Compound & Symmetry & Case & Method & Remark & Result \\
\hline
niobium oxide (Nb4O5) & P42/nmc & titanium atom occupying a niobium lattice site, 1 in 16 & r²SCAN+SOC & - & density of electronic states g(E) within roughly 0.4 eV on either side of the Fermi level 0.322 states/eV per atom \\
intermetallic Mg2Pd2In3 & C2/m & - & OFR2 & doubtful: it includes the strain energy of another functional's geometry & enthalpy of formation -0.43 eV per atom \\
YZrZn & Cmcm & neutral Ar interstitial, 36-atom cell & r2SCAN meta-GGA & - & density of electronic states g(E) within roughly 0.4 eV on either side of the Fermi level 0.701 states/eV per atom \\
K2CdSnS4 & C2 & (100) surface, 7.1 Å film & HISS & - & conduction band minimum below the vacuum level 3.22 eV \\
intermetallic SrMgAg2Ga2 (10-10) surface & P-3m1 & 11.6 Å film & DFT (PBEsol) & - & density of electronic states g(E) within roughly 0.2 eV on either side of the Fermi level 0.534 states/eV per atom \\
intermetallic Mg3Sc4Rh (110) surface & P4/mmm & 6.9 Å film & r²SCAN+D3(BJ)-ATM & doubtful & maximum site-projected spin moment 0.293 μ_B \\
intermetallic Fe3PtNi3 (100) surface & I4mm & 5.1 Å film & HSE06 hybrid DFT & - & maximum site-projected spin moment 3.516 μ_B \\
MnNa2Br2Cl2 & Pmm2 & - & DFT-LDA & doubtful: it includes the strain energy of another functional's geometry & enthalpy of formation -1.44 eV per atom \\
cobalt chromium arsenide (CoCrAs2) & Pmn21 & - & r2SCAN meta-GGA & doubtful: it includes the strain energy of another functional's geometry & enthalpy of formation -0.24 eV per atom \\
WMoSe2Te2 & P-3m1 & As substituting for Te (site 2 of 2), 1 in 16 & r²SCAN+rVV10 & - & substitution energy 0.66 eV \\
Zr2TiMoC4 & R3m & P substituting for C (next to 3 Mo and 3 Zr), 1 in 16 & r²SCAN+SOC & doubtful: the cell, or its vacuum, may be too small for this result & density of electronic states g(E) within roughly 0.4 eV on either side of the Fermi level 0.192 states/eV per atom \\
intermetallic Hf2Co2Zn & Immm & - & DFT (PBEsol) & doubtful: it relaxed to a cell whose proportions differ from the given one's by over 8% & density of electronic states g(E) within roughly 0.4 eV on either side of the Fermi level 0.834 states/eV per atom \\